## BaZrZn₄ (#191)
r2SCAN results
ε″ (interband, 3 eV): 8.8
ε″ (interband, 5 eV): 8.9

## Sr₂ScMg₃Sn₄ (#115)
r2SCAN results
ε″ (interband, 3 eV): 14
ε″ (interband, 5 eV): 5.5

## AgAu2Te4 (I41/a)
r²SCAN+rVV10 results
ε″ (interband, 3 eV): 10
ε″ (interband, 5 eV): 7.9

## CaCoSi₃ (#107)
r2SCAN results
ε″ (interband, 0.5 eV): 70
ε″ (interband, 0.75 eV): 43
ε″ (interband, 1 eV): 31
ε″ (interband, 1.25 eV): 40
ε″ (interband, 1.5 eV): 26
ε″ (interband, 2 eV): 19

## Mg₂HfZrRh₄ (#123)
r2SCAN results
ε″ (interband, 0.5 eV): 79
ε″ (interband, 0.75 eV): 67
ε″ (interband, 1 eV): 56
ε″ (interband, 1.25 eV): 39
ε″ (interband, 1.5 eV): 22
ε″ (interband, 2 eV): 7.5

## La2Te5 (Cmcm)
r²SCAN+rVV10 results
ε″ (interband, 3 eV): 6.8
ε″ (interband, 5 eV): 9.8

## Pd₂Pt₉Zn (#123)
r2SCAN results
ε″ (interband, 3 eV): 11
ε″ (interband, 5 eV): 4.6

## La₂Pd₃Ge₄Si (#115)
r2SCAN results
ε″ (interband, 3 eV): 13
ε″ (interband, 5 eV): 8.3

## SrGa₂Al₃ (#12)
r2SCAN results
ε″ (interband, 3 eV): 18
ε″ (interband, 5 eV): 4.0

## Y₂ScPdGa₃Ge₂ (#38)
r2SCAN results
ε″ (interband, 0.5 eV): 43
ε″ (interband, 0.75 eV): 25
ε″ (interband, 1 eV): 22
ε″ (interband, 1.25 eV): 26
ε″ (interband, 1.5 eV): 27
ε″ (interband, 2 eV): 22

## BaPdIn2Ge (I4mm)
r2SCAN results
ε″ (interband, 0.5 eV): 31
ε″ (interband, 0.75 eV): 13
ε″ (interband, 1 eV): 11
ε″ (interband, 1.25 eV): 16
ε″ (interband, 1.5 eV): 17
ε″ (interband, 2 eV): 22

## BaGaAl₃ (#107)
r2SCAN results
ε″ (interband, 3 eV): 18
ε″ (interband, 5 eV): 4.4

## SrIn₄Ge₂ (#65)
r2SCAN results
ε″ (interband, 3 eV): 13
ε″ (interband, 5 eV): 3.3

## Ba2CuZn3 (Fmmm)
r2SCAN results
ε″ (interband, 3 eV): 4.2
ε″ (interband, 5 eV): 3.7

## RbLiTlSe2 (C2/m)
r²SCAN+rVV10 results
ε″ (interband, 3 eV): 3.4
ε″ (interband, 5 eV): 5.3

## Nb₂VFe (#123)
r2SCAN results
ε″ (interband, 0.5 eV): 64
ε″ (interband, 0.75 eV): 53
ε″ (interband, 1 eV): 43
ε″ (interband, 1.25 eV): 39
ε″ (interband, 1.5 eV): 33
ε″ (interband, 2 eV): 27

## HfTeS (#12)
r²SCAN+rVV10 results
ε″ (interband, 3 eV): 5.7
ε″ (interband, 5 eV): 9.3

## LiPaNi₄ (#216)
r2SCAN results
ε″ (interband, 3 eV): 18
ε″ (interband, 5 eV): 9.3

## YPd₄In₈ (#139)
r2SCAN results
ε″ (interband, 0.5 eV): 62
ε″ (interband, 0.75 eV): 38
ε″ (interband, 1 eV): 37
ε″ (interband, 1.25 eV): 32
ε″ (interband, 1.5 eV): 32
ε″ (interband, 2 eV): 22

## Ti7Bi2 (P-62m)
r2SCAN results
ε″ (interband, 0.5 eV): 59
ε″ (interband, 0.75 eV): 49
ε″ (interband, 1 eV): 39
ε″ (interband, 1.25 eV): 34
ε″ (interband, 1.5 eV): 29
ε″ (interband, 2 eV): 24

## CdBiSb (#5)
r²SCAN+rVV10 results
ε″ (interband, 3 eV): 17
ε″ (interband, 5 eV): 3.8

## SrPdSb2 (Cmcm)
r²SCAN+rVV10 results
ε″ (interband, 0.5 eV): 63
ε″ (interband, 0.75 eV): 36
ε″ (interband, 1 eV): 18
ε″ (interband, 1.25 eV): 14
ε″ (interband, 1.5 eV): 12
ε″ (interband, 2 eV): 10

## Ti₆C₅ (#12)
r2SCAN results
ε″ (interband, 0.5 eV): 25
ε″ (interband, 0.75 eV): 25
ε″ (interband, 1 eV): 22
ε″ (interband, 1.25 eV): 16
ε″ (interband, 1.5 eV): 16
ε″ (interband, 2 eV): 19

## Sr₃Pt₇Ga₂ (#166)
r2SCAN results
ε″ (interband, 3 eV): 9.2
ε″ (interband, 5 eV): 4.7

## Sr₂CuIO₆ (#87)
r2SCAN results
ε″ (interband, 0.5 eV): 6.1
ε″ (interband, 0.75 eV): 5.7
ε″ (interband, 1 eV): 4.6
ε″ (interband, 1.25 eV): 5.0
ε″ (interband, 1.5 eV): 5.6
ε″ (interband, 2 eV): 4.9

## TaNbW₂S₈ (#25)
r²SCAN+rVV10 results
ε″ (interband, 0.5 eV): 21
ε″ (interband, 0.75 eV): 13
ε″ (interband, 1 eV): 2.8
ε″ (interband, 1.25 eV): 0.97
ε″ (interband, 1.5 eV): 0.66
ε″ (interband, 2 eV): 0.53

## ScZr₄N (#15)
r2SCAN results
ε″ (interband, 0.5 eV): 55
ε″ (interband, 0.75 eV): 40
ε″ (interband, 1 eV): 30
ε″ (interband, 1.25 eV): 25
ε″ (interband, 1.5 eV): 24
ε″ (interband, 2 eV): 22

## YAu2Sn (Fm-3m)
r2SCAN results
ε″ (interband, 3 eV): 7.8
ε″ (interband, 5 eV): 6.3

## Hf2Pt9Au (P4/mmm)
r2SCAN results
ε″ (interband, 0.5 eV): 55
ε″ (interband, 0.75 eV): 34
ε″ (interband, 1 eV): 29
ε″ (interband, 1.25 eV): 24
ε″ (interband, 1.5 eV): 27
ε″ (interband, 2 eV): 37

## Y₂NbIr₃ (#194)
r2SCAN results
ε″ (interband, 0.5 eV): 77
ε″ (interband, 0.75 eV): 30
ε″ (interband, 1 eV): 22
ε″ (interband, 1.25 eV): 24
ε″ (interband, 1.5 eV): 24
ε″ (interband, 2 eV): 22

## Ca₂Rh₃IrGe₄ (#115)
r2SCAN results
ε″ (interband, 3 eV): 11
ε″ (interband, 5 eV): 6.5

## Pr3NiGa10 (Pmmm)
r2SCAN results
ε″ (interband, 3 eV): 22
ε″ (interband, 5 eV): 9.2